Calculated properties

[DFT-r2SCAN] RuW2N3 (space group Cm): ΔHf = -0.2 eV per atom
[DFT-HSE06] BaAgO₂ (space group Cmmm) (remark: doubtful: it includes the strain energy of another functional's geometry): ΔHf = -1.3 eV per atom
[DFT-r2SCAN] Cd₅HgS₆ (space group P3m1): ΔHf = -0.7 eV per atom
[PET-OMat-S (machine-learned potential)] NiPt₃Co₄ (space group C222): ΔHf = -0.1 eV per atom
[TPSS] Sn₃Se₂Te (space group P2₁/m) (remark: doubtful: it includes the strain energy of another functional's geometry): ΔHf = -0.4 eV per atom
[DFT (LDA)] Ta₈Si₃C (space group P422) (remark: doubtful: it includes the strain energy of another functional's geometry): ΔHf = -0.4 eV per atom
[rVV10] WNbS₂TeSe (space group Pm): ΔHf = -0.7 eV per atom
[MACE-MPA-0 (machine-learned potential)] Zr₂AlSi₂ (space group Immm): ΔHf = -0.8 eV per atom